compound, space group, theory, result
Zr2CoAl3, P63/mmc, r²SCAN, real part of the relative permittivity at 633 nm 5.4; ε″(633 nm) 22
TlNbCl6, C2/c, r2SCAN+rVV10 shifted to the HSE06 gap, direct absorption onset at α = 1 μm⁻¹ 3.24 eV; computed offset of the absorption onset above the band gap 0.07 eV; direct absorption onset at α = 10 μm⁻¹ 3.42 eV; α_dir(589 nm) 0.00 per μm; ideal solar cell efficiency for a 0.5 μm thick absorber with direct absorption only 2.6 %
Ag2CuRhCl6, P1, r2SCAN+rVV10, average Bader volume of Ag 19.8 Å3; average Bader volume of Cu 13.1 Å3; average Bader volume of Rh 13.4 Å3; average Bader volume of Cl 23.8 Å3
KGeAsSe3, P21/m, r2SCAN+rVV10, electron DOS effective mass 1.3 mₑ; effective density of states in the conduction band at room temperature 3.7e+19 per cm³; energy difference between the first and second conduction bands 0.29 eV; valence-band hole effective mass 0.56 mₑ; density of states effective mass of holes 2.3 mₑ; 300 K effective density of valence-band states NV 8.7e+19 per cm³